Calculated properties

hybrid DFT (HSE06) gives a neutral vacant C site in tetragonal NaBa$_4$CuC$_2$O$_{10}$ [I-42m, tetragonal] (supercell of 36 atoms) an average nearest-neighbor outward relaxation at the defect site of -0.507 Å and a maximum change in position of a host atom of 1.388 Å.